Calculated properties

According to ωB97X-D3(BJ), the gas-phase silylation Ru(EtCp)2 + SiH4 → Ru(EtCp)(SiH3) + EtCpH (EtCpH: 1-ethylcyclopentadiene) (remark: an atom bridges the metal and another atom in the product) has a Ru-Si distance (new bond in the first product) of 2.24 Å, a Ru-Si Mayer bond order (new bond in the first product) of 1.09 and a Hirshfeld charge on the Ru in the first product of 0.20 e.
According to LAK on r²SCAN geometries, cubic SrTiO3 (Pm-3m) with F on 2.08% of the O sites (1.0×10²¹ cm⁻³) (periodic array of neutral dopants, at the undoped r2SCAN lattice, no spin-orbit coupling) (remark: not checked against measurements; forms that distort the whole host were lower) has a band velocity relative to the undoped band's (corrected for the array's band folding, at the Fermi surface) of 0.97, a spectral weight kept by the unfolded band (at the Fermi surface) of 98 %, a share of the band on F (at the Fermi surface) of 0.0 % and a share of the band on the replaced atom before doping (at the Fermi surface) of 0.0 %.
According to r²SCAN+rVV10, the reaction PH2C(CH3)3(g) → PHC(CH3)3* + H* (dissociative adsorption) at the two atoms of one dimer (bare As and bare As) on clean InAs(001) with the β2(2×4) reconstruction (at a top dimer, A_cell = 2.96 nm²) (remark: the adsorbed state is at another site) has a zero-point correction to the activation barrier (from the adsorbed state) of -0.12 eV and a zero-point correction to the adsorption energy before reaction of 0.02 eV.
At the r2SCAN level, an O atom (bonded to 2 Ga and 2 Zn; to 2 Ga and 1 Zn without the defect; 2.93 Å from the defect) at interstitial H (charge -1; as a hydroxyl; nearest metals Zn at 2.4 Å, Ga at 2.5 Å, Ga at 2.6 Å, Zn at 2.7 Å and Ga at 3.0 Å) in amorphous GaZnO_x (Ga/Zn = 1/1) (remark: not checked against measurements; a learned potential made the glass; metals trap two of the electrons; includes a lasting rearrangement of the glass; without the cell's charged background, about 0.2 eV higher per unit of positive charge; with the core hole its sign may differ) shows an initial-state O 1s binding-energy shift (relative to its element's mean in the defect-free film) of 0.35 eV and an initial-state O 1s binding-energy shift (relative to the same atom without the defect) of 0.12 eV.
At the DD-PBE0 on HSE06 geometries level, a Mg–C defect pair (MgSi–CSi) in 4H-silicon carbide (4H polytype, charge 0, spin 1, on the hexagonal site of Si and the quasi-cubic site of Si, about C1 symmetry, nucleus: C with 3 Si at 1.82 to 1.83 Å and 1 Mg at 2.09 Å, 3.12 Å from the atom with the most spin) (remark: the ground state is unsure) shows an isotropic ¹³C hyperfine coupling a of 7.04 MHz, an axial ¹³C hyperfine coupling b (A∥ = a + 2b) of 8.23 MHz and a net spin on the atom (in its Voronoi cell) of 0.168 electrons.
According to HSE06, the V_Si(H)_2 defect near the interface of a SiO2 overlayer on Si-strained Si0.75Ge0.25(001) (z = 0.9 Å into Si0.75Ge0.25, with z = 0 at interface 1) (remark: one site in one model; shallow levels aren't counted; includes a wider rearrangement of the stack) has a stable charge across the gap of Si0.75Ge0.25 of 0.00 e.
According to r2SCAN, an O atom (bonded to 4 In; 3.65 Å from the defect) at interstitial H (charge +1; as a hydroxyl; nearest metals Zn at 2.6 Å, In at 2.7 Å, In at 3.0 Å, In at 3.0 Å and In at 3.0 Å) in In-Ga-Zn oxide (amorphous, 2:1:1 metal atomic ratio) (remark: not checked against measurements; a learned potential made the glass; includes a lasting rearrangement of the glass; without the cell's charged background, about 0.2 eV higher per unit of positive charge; with the core hole its sign may differ) has an initial-state O 1s binding-energy shift (relative to its element's mean in the defect-free film) of 0.47 eV and an initial-state O 1s binding-energy shift (relative to the same atom without the defect) of -0.27 eV.
At the harmonic transition-state theory on rev-vdW-DF2 level, the reaction Si2H6* → SiH3SiH2* + H* on Si-terminated tetragonal WSi2(112) precovered with 9.6 CO per nm² (1.24 nm² cell) (remark: this method missed its lab check on clean surfaces' barriers; the layer has a lower arrangement that the search missed; the surface itself rearranges; counts from the reactant's rearranged layer; the search may have missed a lower arrangement of the layer; may include a further rebuilding of the surface; the layer is metastable) shows a log10 of the reaction probability per collision from the gas (300 °C, if the layer doesn't block it) of -15.7.
At the optB88-vdW//rev-vdW-DF2 level, the reaction Mo(Cp)* → Mo(cyclo[CCHCHCHCH])* + H* on Si-terminated Mo5Si3(110) (remark: this method puts whole depositions too far uphill) shows a reaction energy (each species adsorbed separately) of 0.66 eV.
At the r²SCAN+rVV10 level, the reaction Zn-O + HF → Zn-F + H-O of one molecule with one Zn-O bond in ZnSnO3 in the amorphous state (at one 2.09 Å bond picked as typical, with the attacked Zn bonded to 5 O, and the leaving O to 2 Sn and 1 Zn at angles of 97° and 122° to the bond, before the molecule comes) (remark: a learned potential made the glass) shows a Bader charge of the attacked Zn of 1.33 e and a Bader charge of the leaving O of -1.27 e.
At the r²SCAN-D4/SMD//B3LYP-D4 level, the aqueous cleavage of the Si-Si bond of SiF3-SiH2BH3⁻ (a cluster model of boron-doped silicon) by OH⁻ (3 extra explicit H2O, [etchant] = 1 M, associative pathway) (remark: this method missed its lab check; continuum solvation is poor at so high a charge) shows a Gibbs energy of the reactant complex relative to the separated reactants (25 °C) of 32.5 kJ/mol, a Gibbs energy of the intermediate relative to the separated reactants (adduct, 25 °C) of -28.9 kJ/mol, a Gibbs energy of the second transition state relative to the separated reactants (Si-Si breaks and H transfer, 25 °C) of 86.4 kJ/mol and a Gibbs energy of the product complex relative to the separated reactants (25 °C) of -148.6 kJ/mol.
According to rev-vdW-DF2, the reaction Hf(CH3O)(MeCp)* → Hf(CH3O)* + (MeCp)* on Hf/N-terminated HfN(100) (remark: this method puts whole depositions too far uphill) has a reaction energy (each species adsorbed separately) of 1.45 eV.
According to CCSD(T)//ωB97X-D3(BJ), the gas-phase dissociative ionization e⁻ + SbCl2(OiPr) → SbCl(OiPr) + Cl⁺ + 2 e⁻ (remark: not checked against measurements) has a thermochemical threshold energy at 0 K of 16.47 eV.
According to ωB97M-V/SMD//B3LYP-D4, Si–N bond cleavage by aqueous H2PO4⁻ in the silicon nitride cluster model Si(NHSiH3)(OH)2-NHSiH3 (3 extra explicit H2O, [etchant] = 1 M, associative pathway) (remark: this method missed its lab check; ωB97M-V's Si-N barriers are far below those from measured etch rates) has a gas-phase electronic part of the Gibbs energy barrier at 25 °C of -118.6 kJ/mol, a continuum solvation part of the Gibbs energy barrier at 25 °C of 98.6 kJ/mol, a zero-point part of the Gibbs energy barrier at 25 °C of 15.2 kJ/mol, a thermal enthalpy part of the Gibbs energy barrier at 25 °C of -3.6 kJ/mol and an entropic (-TΔS) part of the Gibbs energy barrier at 25 °C of 64.3 kJ/mol.
At the HSE06 level, a Ca–C defect pair (CaAl–CN) in w-aluminum nitride (charge +1, spin 1/2, about Cs symmetry, nucleus: Al with 4 N at 1.86 to 1.94 Å, 1.94 Å from the atom with the most spin) (remark: this charge is never the stable one) shows a quadrupole coupling eQVzz/h of ²⁷Al of 9.37 MHz, a field-gradient asymmetry η of 0.15, a net spin on the atom (in its Voronoi cell) of -0.002 electrons, a net s spin on the atom (in its PAW sphere) of -0.003 electrons, a net p spin on the atom (in its PAW sphere) of -0.005 electrons and a net d spin on the atom (in its PAW sphere) of 0.003 electrons.
At the RPBE on rescaled r²SCAN geometries level, the Mn_Al-H_i pair in aluminum (Al) in Fm-3m (separated by 3.35 Å, 2 host atoms adjacent to both, 4 Al around H, 108-site supercell) (remark: not checked against measurements) shows a binding energy (positive if they attract) of 0.034 eV.
At the PBEsol ΔSCF on r²SCAN+rVV10 geometries level, a Cl atom (bonded to 3 Co of the surface; one of 2 alike) of the adsorbed product of the step SiH2Cl* → SiH2* + Cl* (earlier: SiH2Cl2 dissociates at its bond to Cl) on bare Co(0001) surface (surface concentration Γ = 1.19 nm⁻²) (remark: not checked against measurements; the product may have lower forms) shows a core-level Cl 2p3/2 binding-energy shift (relative to Cl bonded to Si in gaseous SiH2Cl2, after adding the adsorbate-free surface's work function) of -2.68 eV.
At the optB88-vdW//rev-vdW-DF2 level, SiH(CH3)3* → Si(CH3)3* + H* on Pt(111) (remark: not checked against measurements) shows a reaction energy (each species adsorbed separately) of -1.44 eV.
At the r2SCAN level, a Sr–Si defect pair (SrLa–SiLa) in hexagonal lanthana (charge -2, C1 symmetry, local vibrational mode: the 2nd highest of 2, mainly a stretch of O-Si) (remark: its lab check passed, but had no case like this; the structure may be metastable in r2SCAN) shows an isotope shift of the harmonic wavenumber (³⁰Si in place of ²⁸Si at the defect's Si) of -8.0 cm-1 and an isotope shift of the harmonic wavenumber (¹⁸O in place of ¹⁶O at an O 1.72 Å from the defect's Si) of -21.2 cm-1.
At the RPBE//rev-vdW-DF2 level, the reaction Mo(C6H6)2* + O* → Mo(cyclo[CCHCHCHCHCH])(C6H6)* + OH* on Mo(321) (remark: this method puts whole depositions too far uphill; an adsorbate's ring lies on the surface, and has nearly left its metal) shows a reaction energy (each species adsorbed separately) of -0.08 eV.
According to PBEsol, a 4-atom Sn cluster on θ-TaN(0001), with a full layer of NH in the places of the next N (lowest form found, unreacted with the surface) (remark: the same calculation in r2SCAN+rVV10 missed its lab check; the program warned about an electronic state; an idealized termination) has a binding energy per atom against free atoms (positive if bound) of 2.69 eV.
According to r²SCAN+rVV10 with HSE06 band edges, Be replacing Hf (BeHf) in 1T-hafnium disulphide (using elemental reference phases for the atomic chemical potentials) (remark: not checked against measurements) has a formation energy with Fermi level in mid gap of 4.91 eV and a most stable charge with Fermi level in mid gap of -2 e.
At the r2SCAN level, an O atom (bonded to 3 In and 1 Ga at 2.10 to 2.36 Å) in amorphous InGaO_x (In/Ga = 2/1) (quenched sample no. 4, free of defects) (remark: such values missed their lab check; a learned potential made the glass) shows a quadrupole coupling C_Q of ¹⁷O of 2.92 MHz and a field-gradient asymmetry η of 0.67.
According to PBEsol ΔSCF on r²SCAN+rVV10 geometries, a surface Ga atom (bonded to 3 F and 3 O; 1.5 Å below the adsorbate-free surface's top heavy atom) beside reacted SiMe3Cl (split into C3H9Si (on F) and Cl (on Ga)) on fluorinated β-Ga2O3(010) bearing 2.9 terminal and 8.7 bridging F per square nanometre (surface concentration Γ = 0.73 nm⁻²) (remark: its lab check passed, but had no case like this; the surface is metastable, as it has a lower form; other products may be lower) has a core-level Ga 2p3/2 binding-energy shift (relative to the substrate's own line) of -0.15 eV.